Relaxed structures from a DFT study of one triplet O2 molecule in amorphous Nb2O5

They can include metastable forms, forms that only their symmetry keeps from distorting, and reference structures, such as a clean host or a free molecule. Many lattices were held, and may come from another functional. Learned potentials proposed many of the starting structures, and made any amorphous part.

A cell of the film (30 Nb and 75 O atoms), relaxed in r2SCAN+rVV10:
105
Lattice="11.3899 -0.5111 0.0413 -0.4884 11.5831 0.5263 0.0426 0.534 10.9137" pbc="T T T"
O 10.276 0.499 0.242
Nb 0.606 8.42 0.548
O 2.872 2.161 0.692
O 10.091 7.051 0.778
O 7.57 0.295 0.948
O 0.893 6.557 0.89
O 7.441 7.339 0.871
O 0.016 3.917 1.141
O 2.713 4.683 1.054
O 8.534 4.856 1.192
Nb 3.11 6.465 1.218
Nb 10.432 5.11 1.271
Nb 6.718 5.524 1.287
O 2.531 8.506 1.328
O 4.922 6.508 1.383
O 4.793 9.925 1.532
O 5.849 3.872 1.606
Nb 1.635 3.121 1.684
O 9.021 9.694 1.676
Nb 9.191 -0.008 1.788
O 5.344 1.286 2.101
O 0.204 9.159 2.315
Nb 5.614 11.178 2.639
O 0.77 1.566 2.652
O 9.2 1.399 3
O 10.593 5.406 3.069
O 2.691 6.466 3.134
Nb 5.494 2.902 3.224
O 6.93 5.884 3.215
O 2.091 3.68 3.395
O 8.955 7.816 3.399
O 7.305 10.493 3.482
Nb 10.521 8.73 3.839
O 4.603 4.461 3.907
O 9.926 10.6 3.939
O 7.125 2.831 4.025
Nb 0.328 0.797 4.264
O 4.155 1.969 4.309
Nb 2.882 5.148 4.394
O 5.114 10.87 4.443
Nb 7.518 7.084 4.496
O 5.801 8.141 4.563
O 9.846 3.707 4.767
Nb 8.808 2.173 4.911
O -0.221 7.878 4.916
O 0.717 10.507 4.942
O 3.331 8.808 4.976
Nb 10.707 5.414 5.142
O 7.752 0.468 5.205
O 1.101 5.439 5.183
O 10.388 1.08 5.334
O 1.666 1.418 5.431
Nb 6.736 10.369 5.421
O 8.837 6.202 5.481
O 8.082 8.866 5.502
O 3.758 6.249 5.787
Nb 3.47 1.752 6.042
Nb 2.265 9.888 5.988
O 3.109 3.798 6.245
Nb 4.777 7.895 6.202
O 6.66 6.955 6.475
O 3.204 11.365 6.477
O 5.366 2.122 6.604
O 8.107 2.657 6.631
O 5.507 9.625 6.794
O 10.595 5.048 7.078
O 10.093 8.838 7.078
Nb 8.297 8.223 7.407
O 3.257 8.654 7.365
O 1.114 9.519 7.547
O 7.799 10.208 7.485
O 5.53 4.461 7.632
Nb 3.614 5.076 7.603
Nb 6.598 2.508 7.879
O 2.026 6.249 7.942
O 3.161 1.625 7.985
O 4.732 6.727 8.019
O 6.914 0.643 8.242
O 8.492 6.34 8.186
Nb 6.563 5.955 8.471
Nb 9.581 4.568 8.562
O 10.13 2.669 8.706
Nb 2.075 7.924 8.711
O 6.798 8.195 8.69
Nb 10.941 9.432 8.699
O 10.686 11.335 8.669
O 7.658 4.089 8.764
Nb 6.474 10.314 8.873
O 3.25 4.154 9.146
O 9.201 8.682 9.249
Nb 11.026 1.205 9.421
O 0.289 8.145 9.437
O 5.328 2.45 9.47
O 4.678 9.998 9.56
O 1.29 2.239 9.678
Nb 3.504 2.274 9.735
O 10.33 5.199 10.042
O 1.818 9.896 10.063
O 3.14 7.567 10.187
O 6.304 5.896 10.257
O 7.495 10.295 10.379
O 3.586 0.449 10.521
O 10.781 9.782 10.729
Nb 3.529 10.277 10.996
Nb 8.795 9.026 11.229

A cell of the film (30 Nb and 75 O atoms), relaxed in r2SCAN+rVV10:
105
Lattice="11.3899 -0.5111 0.0413 -0.4884 11.5831 0.5263 0.0426 0.534 10.9137" pbc="T T T"
O 10.159 0.491 0.396
Nb 0.552 8.403 0.676
O 2.502 4.591 0.829
O 10.029 7.021 0.783
O 3.263 2.182 0.869
O 0.792 6.514 0.932
O 7.409 7.213 0.873
O 7.565 0.069 1.02
Nb 3.029 6.371 1.008
Nb 3.419 9.938 0.986
O -0.078 3.841 1.062
O 4.855 6.321 1.09
O 8.476 4.76 1.199
Nb 10.385 5.012 1.2
Nb 6.617 5.343 1.257
O 5.247 9.693 1.358
Nb 1.658 2.998 1.481
O 2.538 8.284 1.589
O 5.818 3.744 1.774
Nb 9.138 -0.159 1.93
O 9.027 9.556 1.865
O 5.624 1.2 2.266
O 0.108 9.006 2.454
O 0.709 1.519 2.591
O 3.332 10.732 2.745
Nb 5.605 11.029 2.739
O 2.838 6.171 3.033
O 9.097 1.267 3.115
O 10.494 5.299 3.051
O 2.119 3.562 3.207
O 6.615 5.885 3.157
O 8.623 7.629 3.365
Nb 5.489 2.787 3.472
O 7.223 10.357 3.646
Nb 10.146 8.578 3.772
O 9.925 10.473 4.082
Nb 0.422 0.736 4.228
O 4.62 4.32 4.156
O 7.117 2.756 4.293
O 4.127 1.73 4.354
Nb 2.787 4.96 4.357
Nb 7.29 6.843 4.566
O 5.026 10.771 4.634
O 5.73 8.239 4.708
Nb 3.005 10.47 4.749
O 1.103 10.757 4.688
O 9.868 3.479 4.885
Nb 8.842 1.935 5.025
O 0.997 5.325 5.038
Nb 10.578 5.29 5.021
O 10.78 7.323 4.986
O 3.23 8.718 4.981
O 7.677 0.253 5.243
O 8.602 5.765 5.28
O 10.383 0.837 5.375
O 1.631 1.493 5.479
Nb 6.708 10.12 5.635
O 8.102 8.618 5.672
O 3.481 6.164 5.898
Nb 3.397 1.576 6.205
O 3.092 3.674 6.23
Nb 4.602 7.739 6.246
O 6.299 6.576 6.322
O 3.168 11.279 6.467
O 5.383 2.022 6.605
O 8.19 2.258 6.837
O 10.644 5.091 7.026
O 5.335 9.467 6.973
O 10.248 9.21 7.238
O 3.035 8.33 7.432
Nb 3.811 4.882 7.529
O 5.586 4.312 7.572
Nb 8.525 8.373 7.624
O 7.602 10.128 7.589
Nb 6.6 2.37 7.877
O 8.53 6.43 7.951
O 3.147 1.645 8.115
O 4.675 6.593 8.086
O 1.397 10.476 8.137
O 6.604 0.448 8.363
Nb 6.613 5.963 8.397
O 11.17 0.08 8.505
O 7.75 4.143 8.534
Nb 9.639 4.667 8.504
O 6.799 8.018 8.645
Nb -0.314 10.247 8.84
O 10.274 2.865 8.906
Nb 2.519 9.08 8.975
Nb 6.127 10.155 8.989
O 3.185 4.197 9.095
O 9.257 8.717 9.382
O 5.453 2.612 9.541
O 0.576 8.556 9.486
O 4.285 9.834 9.628
Nb 11.112 1.448 9.759
Nb 3.668 2.325 9.899
O 10.272 5.42 10
O 2.876 7.569 10.145
O 6.411 5.712 10.182
O 1.379 2.442 10.322
O 7.293 10.068 10.382
O 4.007 0.564 10.532
O 1.889 10.243 10.724
O 10.753 9.837 10.897
Nb 8.714 8.939 11.308

A cell of the film with one added O2 (30 Nb and 77 O atoms, net moment 2 μB), relaxed in r2SCAN+rVV10:
107
Lattice="11.7496 0.6329 -0.6674 0.645 11.8443 -0.1247 -0.666 -0.1258 11.2873" pbc="T T T"
Nb 10.312 3.92 0.149
O 1.812 0.96 0.156
O 3.104 9.569 0.222
Nb 5.359 5.557 0.393
Nb 11.405 10.814 0.426
Nb 6.341 12.015 0.437
O 4.492 1.621 0.566
O 11.185 2.213 0.63
O 11.72 6.805 0.558
O 8.969 5.121 0.788
O 7.999 10.647 0.895
O 3.902 4.351 1.075
O 4.381 6.945 1.203
Nb 8.534 8.791 1.19
O 10.518 9.326 1.221
Nb 3.02 8.249 1.427
O 6.581 4.902 1.552
O 7.228 7.579 1.643
O 5.4 10.945 1.626
Nb 3.642 2.71 1.861
O 1.211 10.897 1.917
O 10.321 11.967 1.944
Nb 1.018 0.909 1.978
O 11.025 4.258 1.983
O 6.765 1.051 2.109
O 1.788 2.947 2.079
O 9.587 7.301 2.322
Nb 8.143 5.9 2.371
Nb 11.634 7.62 2.354
O 1.397 8.016 2.41
Nb 8.661 11.704 2.578
O 2.971 0.701 2.698
O 3.879 9.164 2.874
O 8.355 9.803 3.228
Nb 4.389 10.905 3.312
O 4.695 2.874 3.382
O 8.944 4.897 3.724
O 0.589 1.519 3.781
O 0.584 5.537 3.812
O 6.774 6.292 3.803
Nb 0.573 3.41 3.93
O 11.48 8.694 4.026
O 5.948 10.758 4.265
O 8.555 12.054 4.487
O 2.445 3.77 4.652
O 2.944 10.861 4.699
O 11.248 4.03 4.813
Nb 7.652 9.992 5.077
Nb 4.131 3.244 5.206
Nb 9.476 4.232 5.501
O 5.219 4.781 5.481
O 7.096 8.362 5.503
O 3.596 1.382 5.607
O 8.73 2.573 5.606
Nb 6.241 6.376 5.557
O 5.965 2.286 5.818
O 4.644 7.394 5.79
Nb 11.191 9.228 5.793
O 9.505 9.935 5.851
O 8.122 5.725 6.138
Nb 7.342 1.25 6.178
O 10.486 7.401 6.205
O 0.544 10.187 6.307
O 1.363 5.989 6.377
Nb 2.407 10.545 6.418
O 7.144 11.251 6.508
O 2.894 8.79 6.784
O 1.085 5.017 7.066
O 3.64 3.283 7.218
O 10.137 4.729 7.175
O 4.248 11.039 7.243
O 1.525 0.494 7.428
Nb 3.382 1.244 7.478
Nb 9.459 6.573 7.498
O 5.984 6.518 7.681
Nb 4.199 7.599 7.682
O 7.93 1.444 7.938
O 8.268 7.968 7.93
O 3.454 5.854 8.064
O 0.377 8.372 8.234
O 5.023 0.963 8.309
O 5.593 8.89 8.35
Nb 6.007 10.797 8.383
O 11.092 1.908 8.63
Nb 3.045 4.194 8.891
O 10.768 6.965 8.925
O 7.695 11.037 9.03
O 2.4 2.16 9.063
O 8.269 5.725 9.139
Nb 7.085 7.065 9.232
O 3.074 8.137 9.222
O 1.646 10.646 9.178
Nb 0.954 0.764 9.547
Nb 1.42 8.851 9.721
Nb 7.862 1.011 9.801
O 1.548 4.694 9.888
O 4.395 4.198 10.098
O 5.21 10.994 10.116
O 10.932 4.513 10.349
O 11.569 9.873 10.316
O 8.525 2.724 10.355
O 5.629 6.504 10.417
O 9.81 11.822 10.533
O 7.827 8.225 10.689
O 6.368 1.15 10.802
Nb 0.104 5.647 10.862
O 1.34 7.13 11.099

A cell of the film with one added O2 (30 Nb and 77 O atoms, net moment 2 μB), relaxed in r2SCAN+rVV10:
107
Lattice="11.7496 0.6329 -0.6674 0.645 11.8443 -0.1247 -0.666 -0.1258 11.2873" pbc="T T T"
O 1.843 0.991 0.178
Nb 10.315 3.909 0.164
O 3.095 9.549 0.26
Nb 5.342 5.576 0.379
Nb 11.415 10.796 0.426
Nb 6.34 12.015 0.436
O 4.506 1.628 0.562
O 11.201 2.204 0.625
O 11.713 6.791 0.574
O 8.957 5.104 0.806
O 7.987 10.649 0.9
O 3.863 4.36 1.013
O 4.398 6.974 1.174
Nb 8.514 8.791 1.185
O 10.496 9.321 1.215
O 6.554 4.899 1.546
Nb 3.005 8.237 1.468
O 5.388 10.94 1.616
O 7.213 7.576 1.658
Nb 3.626 2.729 1.834
O 1.214 10.899 1.916
O 10.322 11.966 1.93
Nb 1.024 0.908 2.001
O 11.003 4.22 2.004
O 6.759 1.049 2.114
O 1.782 2.961 2.104
O 9.562 7.302 2.321
Nb 8.117 5.886 2.371
Nb 11.585 7.621 2.351
O 1.342 8.044 2.394
Nb 8.666 11.711 2.578
O 2.983 0.712 2.708
O 3.872 9.168 2.894
O 8.378 9.812 3.226
Nb 4.405 10.911 3.314
O 4.666 2.935 3.357
O 3.312 6.34 3.647
O 8.944 4.906 3.736
O 0.586 1.514 3.794
O 0.491 5.524 3.83
O 6.751 6.263 3.81
Nb 0.557 3.411 3.957
O 11.481 8.698 4.035
O 5.967 10.749 4.255
O 8.572 12.066 4.49
O 2.418 3.756 4.685
O 2.696 6.667 4.653
O 2.955 10.865 4.705
O 11.262 4.029 4.857
Nb 7.684 9.993 5.075
Nb 4.128 3.256 5.199
Nb 9.48 4.242 5.511
O 5.17 4.822 5.495
O 7.179 8.346 5.473
O 3.627 1.381 5.606
O 8.734 2.585 5.617
Nb 6.268 6.379 5.573
O 5.977 2.314 5.798
O 4.776 7.524 5.824
Nb 11.214 9.216 5.804
O 9.532 9.931 5.863
O 8.127 5.736 6.15
Nb 7.338 1.256 6.178
O 10.56 7.38 6.242
O 0.567 10.179 6.32
Nb 2.425 10.541 6.421
O 7.154 11.251 6.503
O 2.9 8.777 6.795
O 3.627 3.279 7.204
O 10.134 4.739 7.195
O 4.276 11.026 7.238
O 1.552 0.475 7.447
Nb 3.405 1.241 7.479
Nb 9.48 6.58 7.52
O 5.922 6.451 7.729
Nb 4.176 7.574 7.691
O 7.93 1.446 7.937
O 3.277 5.866 7.882
O 8.248 7.956 7.898
O 5.039 0.962 8.301
O 0.413 8.376 8.252
O 5.615 8.866 8.375
Nb 6.013 10.769 8.382
O 11.119 1.895 8.648
Nb 2.981 4.223 8.825
O 10.718 7.026 8.984
O 7.703 11.029 9.024
O 2.408 2.172 9.057
O 8.271 5.738 9.137
Nb 7.072 7.07 9.217
O 1.683 10.642 9.22
O 3.106 8.11 9.258
Nb 0.985 0.767 9.571
O 1.437 4.707 9.741
Nb 1.443 8.846 9.741
Nb 7.874 0.997 9.799
O 4.329 4.308 10.022
O 5.212 11.001 10.108
O 11.581 9.85 10.319
O 8.533 2.708 10.365
O 10.929 4.514 10.366
O 5.652 6.512 10.44
O 9.825 11.801 10.527
O 7.811 8.226 10.687
O 6.383 1.135 10.804
Nb 0.086 5.656 10.861
O 1.35 7.096 11.115

A cell of the film with one added O2 (30 Nb and 77 O atoms, net moment 2 μB), relaxed in r2SCAN+rVV10:
107
Lattice="11.7496 0.6329 -0.6674 0.645 11.8443 -0.1247 -0.666 -0.1258 11.2873" pbc="T T T"
Nb 10.34 3.9 0.176
O 1.9 1.075 0.255
O 3.139 9.534 0.253
Nb 5.335 5.572 0.366
Nb 11.41 10.817 0.426
Nb 6.367 11.985 0.461
O 4.533 1.585 0.556
O 11.76 6.771 0.574
O 11.213 2.202 0.663
O 8.972 5.092 0.8
O 3.851 4.322 0.93
O 8.028 10.645 0.897
Nb 8.546 8.787 1.179
O 10.525 9.312 1.21
O 4.366 6.903 1.271
O 6.561 4.893 1.503
Nb 3.032 8.237 1.478
O 7.238 7.571 1.646
O 5.406 10.917 1.632
Nb 3.596 2.707 1.776
O 1.229 10.901 1.913
O 11.013 4.242 2.032
O 10.351 11.944 1.982
Nb 1.023 0.912 2.076
O 6.777 1.024 2.136
O 1.777 2.975 2.158
O 9.593 7.284 2.303
Nb 11.634 7.588 2.33
Nb 8.13 5.887 2.351
O 1.391 8.021 2.421
Nb 8.687 11.689 2.61
O 2.995 0.704 2.716
O 3.897 9.154 2.908
O 8.352 9.789 3.222
O 4.613 2.957 3.304
Nb 4.41 10.909 3.325
O 8.939 4.915 3.728
O 0.596 1.527 3.844
O 0.6 5.532 3.84
O 6.734 6.249 3.777
Nb 0.564 3.45 3.986
O 11.496 8.637 4.029
O 5.965 10.779 4.277
O 8.605 12.024 4.515
O 2.423 3.787 4.719
O 2.937 10.877 4.681
O 11.252 4.069 4.878
Nb 7.667 9.971 5.083
Nb 4.122 3.228 5.168
Nb 9.457 4.259 5.514
O 5.236 4.737 5.496
Nb 6.226 6.357 5.531
O 7.068 8.349 5.477
O 3.578 1.377 5.589
O 8.7 2.604 5.601
O 5.949 2.211 5.685
O 4.636 7.374 5.747
Nb 11.222 9.126 5.792
O 9.521 9.798 5.806
O 8.118 5.762 6.129
Nb 7.339 1.259 6.185
O 10.595 7.306 6.263
O 0.579 10.103 6.269
Nb 2.406 10.551 6.398
O 7.195 11.233 6.52
O 2.917 8.801 6.767
O 10.509 12.237 6.824
O 3.648 3.262 7.198
O 10.065 4.708 7.227
O 4.281 11.026 7.21
O 1.539 0.46 7.47
Nb 3.386 1.23 7.469
Nb 9.448 6.564 7.535
Nb 4.155 7.566 7.641
O 5.912 6.486 7.687
O 10.515 11.518 7.816
O 3.262 5.859 7.869
O 8.247 7.971 7.892
O 7.705 1.615 7.982
O 5.008 0.948 8.314
O 0.427 8.368 8.257
O 5.598 8.875 8.333
Nb 6 10.778 8.382
O 11.201 2.001 8.737
Nb 3.011 4.22 8.804
O 10.707 7.003 8.992
O 7.702 11.065 9.02
O 2.441 2.164 9.071
O 8.218 5.762 9.132
Nb 7.033 7.11 9.204
O 3.097 8.112 9.22
O 1.664 10.672 9.281
Nb 1.042 0.798 9.654
O 1.453 4.695 9.723
Nb 1.451 8.853 9.746
Nb 7.831 1.022 9.808
O 4.37 4.321 9.985
O 5.239 10.969 10.123
O 11.587 9.867 10.326
O 8.565 2.708 10.375
O 10.95 4.514 10.381
O 5.605 6.562 10.434
O 9.788 11.818 10.567
O 7.805 8.241 10.674
O 6.367 1.177 10.825
Nb 0.116 5.646 10.835
O 1.362 7.101 11.104

A cell of the film with one added O2 (30 Nb and 77 O atoms, net moment 2 μB), relaxed in r2SCAN+rVV10:
107
Lattice="11.7496 0.6329 -0.6674 0.645 11.8443 -0.1247 -0.666 -0.1258 11.2873" pbc="T T T"
Nb 10.376 3.848 0.135
O 1.911 0.981 0.188
O 3.184 9.47 0.22
Nb 5.378 5.517 0.316
Nb 11.464 10.775 0.376
Nb 6.403 11.951 0.38
O 4.561 1.544 0.494
O 11.794 6.718 0.543
O 11.25 2.147 0.62
O 9.019 5.056 0.75
O 8.068 10.607 0.846
O 3.907 4.272 0.912
Nb 8.594 8.755 1.125
O 4.42 6.848 1.228
O 10.573 9.285 1.165
O 6.613 4.844 1.446
Nb 3.081 8.173 1.444
O 7.273 7.549 1.598
O 5.455 10.865 1.561
Nb 3.653 2.654 1.752
O 1.271 10.848 1.887
O 10.372 11.93 1.892
Nb 1.07 0.862 2.018
O 11.06 4.19 1.981
O 6.802 0.989 2.077
O 1.83 2.915 2.094
O 9.631 7.262 2.233
Nb 8.163 5.87 2.286
Nb 11.672 7.553 2.313
O 1.443 7.957 2.401
Nb 8.717 11.662 2.543
O 3.042 0.648 2.659
O 3.967 9.087 2.86
O 8.421 9.76 3.179
O 4.665 2.887 3.288
Nb 4.477 10.851 3.252
O 9.018 4.951 3.666
O 6.762 6.196 3.717
O 0.647 1.481 3.794
O 0.622 5.487 3.812
Nb 0.595 3.396 3.952
O 11.485 8.593 3.994
O 6.03 10.74 4.208
O 8.64 12.009 4.453
O 3.007 10.802 4.621
O 2.456 3.749 4.673
O 11.271 4.015 4.826
Nb 7.725 9.927 5.033
Nb 4.148 3.177 5.142
Nb 9.462 4.266 5.447
O 7.121 8.307 5.415
O 8.555 2.696 5.488
O 5.29 4.671 5.454
Nb 6.266 6.3 5.476
O 10.832 1.249 5.561
O 3.563 1.331 5.552
O 5.923 2.125 5.72
O 4.684 7.308 5.708
Nb 11.251 9.086 5.775
O 9.573 9.817 5.814
Nb 7.366 1.207 6.123
O 8.161 5.754 6.074
O 10.63 7.264 6.231
O 0.682 9.983 6.226
Nb 2.502 10.474 6.343
O 10.134 0.698 6.401
O 7.222 11.179 6.464
O 2.999 8.729 6.742
O 4.353 10.967 7.144
O 3.687 3.204 7.168
O 10.09 4.663 7.173
O 1.598 0.366 7.438
Nb 3.433 1.174 7.435
Nb 9.498 6.515 7.515
O 5.96 6.42 7.642
Nb 4.205 7.481 7.614
O 3.297 5.784 7.829
O 8.287 7.923 7.848
O 7.895 1.473 7.895
O 0.454 8.31 8.235
O 5.063 0.895 8.268
O 5.652 8.809 8.301
Nb 6.062 10.713 8.322
O 11.19 1.847 8.671
Nb 3.035 4.149 8.778
O 2.452 2.102 9.017
O 10.749 6.958 8.966
O 7.755 10.996 8.967
O 8.261 5.716 9.089
Nb 7.075 7.067 9.157
O 3.147 8.026 9.192
O 1.725 10.585 9.241
Nb 1.052 0.704 9.588
Nb 7.912 0.959 9.743
O 1.492 4.638 9.705
Nb 1.503 8.775 9.712
O 4.404 4.252 9.951
O 5.277 10.922 10.06
O 8.596 2.657 10.33
O 10.984 4.452 10.332
O 5.644 6.509 10.38
O 9.879 11.763 10.458
O 7.852 8.196 10.625
O 6.433 1.095 10.762
Nb 0.149 5.592 10.82
O -0.101 9.165 10.97
O 1.411 7.034 11.079

A cell of the film with one added O2 (30 Nb and 77 O atoms, net moment 2 μB), relaxed in r2SCAN+rVV10:
107
Lattice="11.1454 -0.0552 -0.0802 -0.0556 11.7971 -0.0985 -0.0822 -0.0988 11.8725" pbc="T T T"
Nb 3.687 3.134 -0.032
O 1.985 6.671 0.013
O 8.322 10.381 0.097
O 4.624 4.917 0.312
Nb 9.343 8.76 0.695
O 0.266 0.189 0.833
O 2.187 2.292 0.845
Nb 3.649 6.842 0.778
O 5.504 10.5 0.779
O 7.561 4.722 1.224
O 2.807 11.34 1.152
O 9.484 6.907 1.286
O 3.554 8.596 1.357
O 4.895 2.856 1.573
O 0.302 5.188 1.651
Nb 5.891 4.782 1.789
O 7.714 8.606 1.921
O 5.467 6.657 2.041
O 10.274 9.817 2.042
Nb 3.956 10.328 2.145
O 2.921 5.586 2.244
O 9.368 0.809 2.613
O 9.53 3.629 2.647
Nb 9.352 5.563 2.576
Nb 10.738 11.56 2.563
O 7.061 2.055 2.941
O 4.852 0.189 3.026
O 1.317 7.758 3.038
O 1.136 1.073 3.193
Nb 6.653 7.956 3.225
Nb 5.195 1.935 3.352
Nb 1.478 5.828 3.41
O 5.221 9.149 3.371
O 7.742 6.12 3.521
O 5.645 4.199 3.632
O 2.672 10.031 3.587
Nb 8.709 2.437 3.814
O 10.588 6.025 3.813
O 3.443 2.445 4.065
O 1.212 4.058 4.213
Nb 1.648 2.273 4.471
O 10.689 11.27 4.538
Nb 2.15 8.481 4.582
O 7.918 3.697 4.91
O 2.444 6.558 4.872
O 5.658 6.843 4.946
O 7.302 8.7 4.859
O 10.434 2.103 5.001
O 8.226 0.778 5.099
Nb 6.47 5.132 5.183
O 5.727 1.65 5.25
O 0.695 8.812 5.713
O 3.77 8.75 5.722
Nb 5.635 8.737 5.902
Nb 9.987 0.542 6.004
O 1.735 1.438 6.17
O 5.939 10.698 6.22
O 5.221 4.366 6.309
Nb 6.662 0.609 6.442
O 10.49 4.837 6.503
O 7.639 5.629 6.654
O 0.362 5.547 6.773
O 9.872 10.467 6.925
O 8.407 0.619 7.433
Nb 0.266 9.41 7.469
O 5.956 8.109 7.563
O 10.883 1.047 7.708
O 3.183 3.023 7.811
O 1.692 10.53 7.752
O 5.871 1.345 8.023
Nb 1.853 1.747 8.086
Nb 4.783 4.139 8.205
Nb 8.12 5.382 8.435
O 6.579 4.01 8.542
O 9.305 6.793 8.543
O 0.591 7.934 8.513
O 0.778 3.272 8.606
O 4.37 5.825 8.644
O 3.343 0.567 8.664
Nb 9.176 11.287 8.784
O 9.218 3.825 8.928
O 3.739 8.675 8.974
O 10.343 9.772 9.214
Nb 3.106 10.379 9.175
O 7.599 10.681 9.28
O 6.884 6.351 9.534
Nb 5.382 7.509 9.467
Nb 10.473 2.572 9.563
Nb 5.124 1.114 9.783
O 4.858 10.953 9.819
O 9.53 0.941 10.037
Nb 10.389 7.79 9.974
O 1.158 1.256 10.066
O 4.651 3.03 10.052
O 6.211 8.868 10.421
O 10.814 5.969 10.511
O 2.08 10.567 10.636
O 8.715 8.021 10.794
O 6.517 0.754 10.95
O 2.277 4.123 11.056
O 4.475 7.052 11.051
O 10.809 3.318 11.207
Nb 6.558 10.57 11.227
O 3.736 1.15 11.256
O 10.985 8.507 11.623
Nb 0.703 5.017 11.742
Nb 1.712 0.522 11.807

A cell of the film with one added O2 (30 Nb and 77 O atoms, net moment 2 μB), relaxed in r2SCAN+rVV10:
107
Lattice="11.1454 -0.0552 -0.0802 -0.0556 11.7971 -0.0985 -0.0822 -0.0988 11.8725" pbc="T T T"
Nb 3.675 3.124 -0.037
O 1.978 6.661 0.035
O 8.323 10.38 0.056
O 4.625 4.908 0.294
Nb 9.342 8.758 0.675
O 0.258 0.18 0.832
O 2.172 2.295 0.838
Nb 3.638 6.834 0.778
O 5.507 10.507 0.75
O 7.555 4.73 1.228
O 2.808 11.348 1.153
O 9.502 6.907 1.288
O 3.552 8.598 1.335
O 4.874 2.852 1.577
O 0.322 5.166 1.66
Nb 5.878 4.771 1.778
O 7.701 8.598 1.886
O 5.469 6.645 2.039
O 10.258 9.818 2.038
Nb 3.972 10.323 2.117
O 2.944 5.573 2.253
O 9.347 0.809 2.591
O 9.529 3.617 2.602
Nb 9.36 5.553 2.561
Nb 10.72 11.561 2.56
O 7.051 2.076 2.92
O 4.875 0.178 3.015
O 1.339 7.747 3.028
O 1.117 1.084 3.181
Nb 6.654 7.952 3.204
O 5.213 9.134 3.338
Nb 5.18 1.925 3.352
Nb 1.499 5.815 3.423
O 7.772 6.138 3.527
O 5.636 4.206 3.63
O 2.692 10.041 3.569
Nb 8.699 2.439 3.774
O 10.616 5.98 3.795
O 3.439 2.403 4.085
O 1.251 4.053 4.238
Nb 1.633 2.255 4.483
O 10.658 11.312 4.531
Nb 2.18 8.493 4.556
O 7.296 8.731 4.822
O 7.929 3.717 4.873
O 2.444 6.561 4.887
O 5.687 6.845 4.949
O 10.447 2.153 4.982
O 8.244 0.808 5.096
O 5.744 1.654 5.24
Nb 6.474 5.122 5.174
O 3.792 8.758 5.715
O 0.747 8.894 5.674
O 9.531 7.133 5.766
Nb 5.649 8.738 5.9
Nb 9.996 0.611 6.005
O 1.681 1.393 6.174
O 5.969 10.697 6.213
O 5.213 4.367 6.296
Nb 6.671 0.615 6.441
O 9.378 8.097 6.503
O 7.624 5.56 6.694
O 9.928 10.595 6.933
O 8.41 0.676 7.438
Nb 0.229 9.398 7.441
O 5.973 8.099 7.556
O 10.872 1.141 7.743
O 3.147 3.029 7.741
O 1.654 10.511 7.782
O 5.843 1.323 8.006
Nb 1.82 1.752 8.091
Nb 4.715 4.139 8.174
Nb 8.039 5.286 8.484
O 0.525 7.899 8.464
O 6.507 3.951 8.559
O 4.32 5.829 8.613
O 9.279 6.638 8.643
O 3.311 0.576 8.658
O 0.794 3.3 8.658
Nb 9.163 11.301 8.778
O 9.172 3.743 8.915
O 3.72 8.677 8.956
O 10.271 9.723 9.169
Nb 3.084 10.378 9.17
O 7.571 10.697 9.232
Nb 5.354 7.501 9.46
Nb 10.472 2.554 9.567
O 6.821 6.308 9.56
Nb 5.103 1.114 9.769
O 4.843 10.956 9.797
O 4.582 3.02 10.021
Nb 10.352 7.757 9.954
O 9.546 0.909 10.067
O 1.154 1.248 10.07
O 6.199 8.87 10.392
O 10.83 5.968 10.54
O 2.074 10.559 10.644
O 8.687 7.996 10.793
O 6.508 0.761 10.925
O 4.451 7.051 11.039
O 2.274 4.123 11.051
O 10.789 3.304 11.22
Nb 6.557 10.571 11.192
O 3.735 1.139 11.265
O 10.965 8.506 11.595
Nb 1.707 0.514 11.812
Nb 0.699 4.986 11.75
